Computed values

With DFT (r2SCAN), we obtain for Sn$_{2}$NiRuTa$_{2}$ (space group I-42d, #122) a volume of 18.7 Å³/atom. With BLYP, we obtain for Cu$_{10}$Zr$_{5}$Hf (space group I4/mmm, #139) a density of states within about 0.4 eV of the Fermi level of 0.644 states/eV per atom.